Calculated properties

Crystal  Symmetry  Functional  Result
Ba4Ca5  I4/mmm  r²SCAN  E_f 0.0 eV atom⁻¹
VInTl2Cl6  P-1  r2SCAN+U+rVV10  effective mass of electrons 4.70 m_e
InTe-II  -  r2SCAN+rVV10  avg. Bader charge (In) 0.67 e; avg. Bader charge (Te) -0.67 e
C11H8Br3O7Re  P-1  HSE06  calculated band gap 2.7 eV
AlPdHf  Pnma  r²SCAN  Pd quadrupolar coupling constant CQ (absolute value) 79.5 MHz; highest NQR transition frequency for Pd 21.3 MHz; electric field gradient Vzz at Al 1.30 ×10²¹ V/m²; EFG asymmetry parameter η at the Al site 0.62; Al quadrupolar coupling constant CQ (absolute value) 4.62 MHz; highest NQR transition frequency for Al 1.30 MHz
Au4YCa2Sr  R-3m  r²SCAN  Im ε_inter at ħω = 0.5 eV 91; Im ε_inter at ħω = 0.75 eV 32; Im ε_inter at ħω = 1 eV 14; Im ε_inter at ħω = 1.25 eV 8.7; Im ε_inter at ħω = 1.5 eV 5.0; Im ε_inter at ħω = 2 eV 4.0
PbCo2SbO6  R3  HSE06  calculated Eg^dir 3.60 eV; calculated Eg (with SOC) 3.48 eV
PuMgBr6  P-31m  r2SCAN+rVV10  electric field gradient Vzz at Mg -0.42 ×10²¹ V/m²; EFG asymmetry parameter η at the Mg site 0.00; Mg quadrupolar coupling constant CQ (absolute value) 2.02 MHz; highest NQR transition frequency for Mg 0.606 MHz; electric field gradient Vzz at Br -15.3 ×10²¹ V/m²; EFG asymmetry parameter η at the Br site 0.72
Ga12NiDy4  Im-3m  r²SCAN  rigidity modulus 59.9 GPa; Young's modulus E 146 GPa; Poisson's ratio 0.22; theoretical density 8.36 g/cm^3; bulk modulus 86.9 GPa; elastic anisotropy (universal index) 0.00
Zn5Sc  C2/m  r²SCAN  Im ε_inter at ħω = 3 eV 17; Im ε_inter at ħω = 5 eV 7.4
Rb3PuO4(OH)2·H2O  P21/c  r²SCAN  local magnetic moment on Pu 0.96 μ_B
Ba2SrRe2N6  C2/m  r²SCAN  energy separation ΔE to the next valence band 0.23 eV
FePr2BaS5  I4/mcm  r²SCAN  E_f -2.0 eV atom⁻¹
CrPTe  P213  r²SCAN  electric field gradient Vzz at Te 41.0 ×10²¹ V/m²; EFG asymmetry parameter η at the Te site 0.00
Nb3SeCl7  P3m1  r2SCAN+rVV10 shifted to the HSE06 gap  index of refraction at 589 nm for light polarized perpendicular to the c-axis 2.26; c-axis refractive index at 589 nm 2.53
IrCl6F2  P21/c  r2SCAN+rVV10 shifted to the HSE06 gap  n(0) 2.38; high-frequency dielectric constant 5.66; RI at 589 nm 2.49; zero-frequency electronic birefringence Δn(0) 1.117; birefringence Δn at 589 nm 1.221; direct absorption onset at α = 1 μm⁻¹ 1.72 eV
FeSrOSe  Pnma  r²SCAN  electric field gradient Vzz at Sr -5.56 ×10²¹ V/m²; EFG asymmetry parameter η at the Sr site 0.94; Sr quadrupolar coupling constant CQ (absolute value) 41.0 MHz; highest NQR transition frequency for Sr 6.32 MHz; electric field gradient Vzz at Fe 5.27 ×10²¹ V/m²; EFG asymmetry parameter η at the Fe site 0.62
La3Pd4Sn4  Immm  r²SCAN  NN Pd–Sn separation 2.63 angstrom; NN La–Pd separation 3.35 angstrom
MgScB4  P6/mmm  r²SCAN  mean interband ε″ (800–2500 nm) 8.2
Zn6Pt2Mg  C2/m  r²SCAN  mean atomic volume 14 Å3/atom
Ru4V3Ge  R-3m  r²SCAN  unscreened intraband plasma energy 3.05 eV; smallest principal Drude plasma energy ħω_p 2.18 eV; energy of the lowest-lying plasmon 18.05 eV; αs (opaque sample) 39 %; luminous transmittance T_lum for a 10 nm thin film 9 %; width of the hyperbolic frequency range 0.00 eV
Co2HfSi  Fm-3m  r²SCAN  plasma frequency ωp 3.20 eV; root-mean-square Fermi velocity 5.48 ×10⁵ m/s; bulk resistivity × electron mean free path 26.8 ×10⁻¹⁶ Ω m²; spin polarization of the current 100 %
AuKS3  C2/c  r2SCAN+rVV10  effective hole mass along a direction tilted 3° from the normal to the b–c plane 0.92 m_e; hole effective mass at 3° from the c axis 1.9 m_e; b-axis hole mass mh,b 5.2 m_e
Tl3PO4  P63  r²SCAN  effective mass of electrons 0.61 m_e